crystal; system; method; remark; result
GaN; Sc-on-Ga substitution neighboring a N self-interstitial, net spin 1 μB at charge +2 and 2 μB at charge +1; r2SCAN + one-dimensional multiphonon theory with HSE06 coupling; "the carrier changes its orbital on the way; one charge would lose its carrier to a band; such values missed their lab check badly, and real capture can be far faster"; direct multiphonon capture cross-section at 300 K (hole capture at charge +1) 8.4e-21 cm²
amorphous HfO2 with 6.7 OH per nm²; "surface O atom (bonded to 2 H and Hf; donating an H bond to O; 0.1 Å below the adsorbate-free surface's top heavy atom) beside reacted SiI4 (split into I3Si (on O) and I (on Hf)), coverage 0.84 per nm²"; r2SCAN+rVV10; "one small patch, and a learned potential made the glass; other products may be lower"; "shortest bond length O-H 0.96 Å; longest bond length O-H 1.00 Å; bond length O-Hf 2.25 Å; hydrogen-bond length from H to its acceptor (donated to O) 1.66 Å"
bare Co(0001); ordered monolayer of the thiol C6H5F9S (R-SH → RS* + ½ H2, R = 1H,1H,2H,2H-perfluorohexyl); rev-vdW-DF2; this kind of calculation missed its lab check; packing density with the lowest energy per molecule (out of 2.72, 3.17 and 3.81) 3.81 molecules/nm²
gaseous SiMe3(NEtMe); name: (ethylmethylamino)trimethylsilane; G0W0@ωB97X-D3(BJ)//ωB97X-D3(BJ); -; binding energy of occupied level 13 (counted from the highest, with levels of like energy grouped) 19.6 eV